## Nb9Fe2Ru (space group C2/m), +1% biaxial strain parallel to (001)
LDA (VWN) results
density of states within about 0.4 eV of the Fermi level: 0.848 states/eV per atom

## Hf6CdAg5 (space group Cmm2)
N12 results
density of states within about 0.4 eV of the Fermi level: 0.494 states/eV per atom

## AgAuSn8 (space group C222)
optB88-vdW results
density of states within about 0.4 eV of the Fermi level: 0.464 states/eV per atom

## W3TaSe4Te4 (space group Pmm2)
r²SCAN+rVV10 results
density of states within about 0.4 eV of the Fermi level: 0.244 states/eV per atom

## AgSeO4 (space group P-1), at the lattice parameters of AgSO4
revTPSS results
density of states within about 0.4 eV of the Fermi level: 0.346 states/eV per atom

## FePb (space group Cmmm)
DFT-LDA results
density of states within about 0.4 eV of the Fermi level: 0.793 states/eV per atom
spin polarisation near the Fermi level: -38.37 %
largest spin moment on one atom: 2.651 μB

## Sn3Si4Ge7 (space group R3m)
DFT-LDA results
density of states within about 0.4 eV of the Fermi level: 0.072 states/eV per atom

## CoRuPd4Al6 (space group I4/mmm)
WC results
density of states within about 0.4 eV of the Fermi level: 0.331 states/eV per atom

## Fe6BSiGe (space group P-6)
r²SCAN-L results
density of states within about 0.4 eV of the Fermi level: 0.547 states/eV per atom
spin polarisation near the Fermi level: -48.55 %
largest spin moment on one atom: 2.321 μB

## Ag2ZnGa (space group Fmmm)
rev-vdW-DF2 results
density of states within about 0.4 eV of the Fermi level: 0.293 states/eV per atom

## W2TiMoTe8 (space group P-6m2), uniaxially strained by -1.5% along [11-20]
r²SCAN+rVV10 results
density of states within about 0.4 eV of the Fermi level: 0.250 states/eV per atom
energy relative to the unstrained cell: 1.964 meV/atom
uniaxial stress, positive in tension: -1.579 GPa

## TaWV2S8 (space group Pmm2), (010) plane strained biaxially by +2.4%, remaining dimensions unchanged
TM results
density of states within about 0.4 eV of the Fermi level: 0.412 states/eV per atom
spin polarisation near the Fermi level: -17.32 %
largest spin moment on one atom: 1.173 μB